Computed values

According to transition-state theory on rev-vdW-DF2//r²SCAN+rVV10, the etch step Cl2(g) → Cl (on 1 Al) + Cl (on 1 O), with the surface's O-Al formed (Cl2 breaking its Cl-Cl bond) on bare α-Al2O3(0001) (1.37 nm² cell) (remark: not checked against measurements) has a log10 of the rate of crossing the barrier in s⁻¹ (from the gas at 1 Torr, per free site, 250 °C) of 4.0, a log10 of the rate of crossing the barrier in s⁻¹ (from the gas at 1 Torr, per free site, 600 °C) of 3.4, a log10 of the rate constant of crossing the barrier in s⁻¹ (from the adsorbed state, 25 °C) of 5.6, a log10 of the rate constant of crossing the barrier in s⁻¹ (from the adsorbed state, 250 °C) of 8.5 and a log10 of the rate constant of crossing the barrier in s⁻¹ (from the adsorbed state, 600 °C) of 10.1.
At the transition-state theory on RPBE//r²SCAN+rVV10 level, the reaction SiH4(g) → SiH3* + H* (dissociative adsorption; SiH3 goes to the Sb atom and H to the In atom) at two bonded surface atoms (bare In and bare Sb) on clean InSb(110) (1.80 nm² cell) (remark: r2SCAN+rVV10 missed its lab check on barriers) shows a log10 of the rate of crossing the barrier in s⁻¹ (from the gas at 1 Torr, per free site, 300 °C) of -10.9, a log10 of the rate of crossing the barrier in s⁻¹ (from the gas at 1 Torr, per free site, 400 °C) of -8.8 and a log10 of the rate of crossing the barrier in s⁻¹ (from the gas at 1 Torr, per free site, 500 °C) of -7.3.
According to transition-state theory on HSE06-D3(BJ)//r²SCAN+rVV10, the reaction SiH2I2(g) → SiH2I* + I* (dissociative adsorption; SiH2I goes to the Ge rest atom and I to the Ge adatom) at an adatom and the nearest rest atom (bare Ge and bare Ge) on clean Ge(111) 2×2 surface with Ge adatoms (1.66 nm² simulation cell) (remark: r2SCAN+rVV10 missed its lab check on barriers) has a log10 of the rate of crossing the barrier in s⁻¹ (from the gas at 1 Torr, per free site, 500 °C) of 3.9, a log10 of the rate constant of crossing the barrier in s⁻¹ (from the adsorbed state, 300 °C) of 10.3, a log10 of the rate constant of crossing the barrier in s⁻¹ (from the adsorbed state, 400 °C) of 10.6 and a log10 of the rate constant of crossing the barrier in s⁻¹ (from the adsorbed state, 500 °C) of 10.7.
According to transition-state theory on rev-vdW-DF2//r²SCAN+rVV10, the etch step (*N)SiF3 + HF(g) → *NH + SiF4(g) (HF breaking the last Si-N back bond, with a neighbouring group of the surface as the proton's relay; once the site has reacted with 2 HF) on β-Si3N4(0001) with OH and NH coverages of 6.0 and 6.0 nm⁻² (lateral cell size: 1.50 nm²) (remark: r2SCAN+rVV10 missed its lab check on barriers; a lower path may exist; the surface is metastable, as it has a lower form) has a log10 of the rate of crossing the barrier in s⁻¹ (from the gas at 1 Torr, per free site, 25 °C) of -20.3, a log10 of the rate of crossing the barrier in s⁻¹ (from the gas at 1 Torr, per free site, 250 °C) of -10.7, a log10 of the rate of crossing the barrier in s⁻¹ (from the gas at 1 Torr, per free site, 600 °C) of -5.6, a log10 of the rate constant of crossing the barrier in s⁻¹ (from the adsorbed state, 25 °C) of -19.9, a log10 of the rate constant of crossing the barrier in s⁻¹ (from the adsorbed state, 250 °C) of -6.2 and a log10 of the rate constant of crossing the barrier in s⁻¹ (from the adsorbed state, 600 °C) of 1.1.
At the transition-state theory on r²SCAN+rVV10 level, the reaction Si-H* + GeBr4 → Si-GeBr3* + HBr (ligand exchange on a hydrogen-ended surface) on (2×1) dimer reconstruction of silicon (100) bearing one chemisorbed hydrogen atom on each dimer atom (computational cell spanning 1.18 nm^2) (remark: not checked against measurements) shows a log10 of the rate of crossing the barrier in s⁻¹ (from the gas at 1 Torr, per free site, 100 °C) of -14.6, a log10 of the rate of crossing the barrier in s⁻¹ (from the gas at 1 Torr, per free site, 200 °C) of -11.1, a log10 of the rate of crossing the barrier in s⁻¹ (from the gas at 1 Torr, per free site, 300 °C) of -8.9, a log10 of the rate of crossing the barrier in s⁻¹ (from the gas at 1 Torr, per free site, 400 °C) of -7.2, a log10 of the rate constant of crossing the barrier in s⁻¹ (from the adsorbed state, 100 °C) of -7.0 and a log10 of the rate constant of crossing the barrier in s⁻¹ (from the adsorbed state, 200 °C) of -2.7.
At the transition-state theory on HSE06-D3(BJ)//r²SCAN+rVV10 level, the reaction O-Mn(iPr-amd)* + N2H4 → O-Mn(NHNH2)* + HiPr-amd (co-reactant's ligand exchange; following O-H* + Mn(iPr-amd)2 → O-Mn(iPr-amd)* + HiPr-amd; the grafted Mn is bonded to one O and one OH of the surface; iPr-amd = N,N'-diisopropylacetamidinato) on α-cristobalite SiO2(101) with 4.9 single silanols per nm² (1.63 nm² cell) (remark: r2SCAN+rVV10 missed its lab check on barriers; a barrierless path may exist; a lower path may exist; the products lie above the transition state) shows a log10 of the rate of crossing the barrier in s⁻¹ (from the gas at 1 Torr, per free site, 200 °C) of 4.9, a log10 of the rate of crossing the barrier in s⁻¹ (from the gas at 1 Torr, per free site, 300 °C) of 4.2, a log10 of the rate of crossing the barrier in s⁻¹ (from the gas at 1 Torr, per free site, 400 °C) of 3.7, a log10 of the rate constant of crossing the barrier in s⁻¹ (from the adsorbed state, 100 °C) of 3.8, a log10 of the rate constant of crossing the barrier in s⁻¹ (from the adsorbed state, 200 °C) of 5.7 and a log10 of the rate constant of crossing the barrier in s⁻¹ (from the adsorbed state, 300 °C) of 6.9.
At the transition-state theory on RPBE//r²SCAN+rVV10 level, the etch step (*C)2(*CH)CH + H2O(g) → (*C)(*CH)CH(OH) + *CH (H2O breaking the C-C back bond) on C(100)-(2×1) diamond surface bearing two H per surface dimer, one on each atom (lateral cell size: 1.01 nm²) (remark: r2SCAN+rVV10 missed its lab check on barriers) shows a log10 of the rate of crossing the barrier in s⁻¹ (from the gas at 1 Torr, per free site, 25 °C) of -87.2, a log10 of the rate of crossing the barrier in s⁻¹ (from the gas at 1 Torr, per free site, 250 °C) of -48.4 and a log10 of the rate of crossing the barrier in s⁻¹ (from the gas at 1 Torr, per free site, 600 °C) of -27.6.
At the transition-state theory on rev-vdW-DF2//r²SCAN+rVV10 level, the etch step PF3(g) → F (on 1 Ga) + PF2 (on 1 P) (PF3 breaking its P-F bond) on clean GaP(110) surface (in-plane supercell area: 1.25 nm2) (remark: not checked against measurements) shows a log10 of the rate of crossing the barrier in s⁻¹ (from the gas at 1 Torr, per free site, 25 °C) of -1.9, a log10 of the rate of crossing the barrier in s⁻¹ (from the gas at 1 Torr, per free site, 250 °C) of -0.7, a log10 of the rate of crossing the barrier in s⁻¹ (from the gas at 1 Torr, per free site, 600 °C) of 0.2, a log10 of the rate constant of crossing the barrier in s⁻¹ (from the adsorbed state, 25 °C) of 4.4, a log10 of the rate constant of crossing the barrier in s⁻¹ (from the adsorbed state, 250 °C) of 7.6 and a log10 of the rate constant of crossing the barrier in s⁻¹ (from the adsorbed state, 600 °C) of 9.4.
According to transition-state theory on RPBE//r²SCAN+rVV10, the etch step SF6(g) → 2 F (each on 1 Ti) + SF4 (on 1 Ti), where the SF4 is held only through its F, with no bond from its S to the surface (SF6 breaking its S-F bond) on bare TiC(100) (1.21 nm² cell) (remark: not checked against measurements; a lower path may exist) has a log10 of the rate of crossing the barrier in s⁻¹ (from the gas at 1 Torr, per free site, 25 °C) of -3.8, a log10 of the rate of crossing the barrier in s⁻¹ (from the gas at 1 Torr, per free site, 250 °C) of -0.6 and a log10 of the rate of crossing the barrier in s⁻¹ (from the gas at 1 Torr, per free site, 600 °C) of 1.4.
At the transition-state theory on HSE06-D3(BJ)//r²SCAN+rVV10 level, the reaction O-H* + SiHCl3 → O-SiHCl2* + HCl (first ligand exchange) on amorphous InGaZnO4 with 6.9 × 10¹⁴ OH groups/cm² (computational cell spanning 1.16 nm^2) (remark: r2SCAN+rVV10 missed its lab check on barriers; a higher saddle may lie on the way; one patch of a glass that a learned potential made) shows a log10 of the rate of crossing the barrier in s⁻¹ (from the gas at 1 Torr, per free site, 300 °C) of 3.8 and a log10 of the rate of crossing the barrier in s⁻¹ (from the gas at 1 Torr, per free site, 400 °C) of 3.4.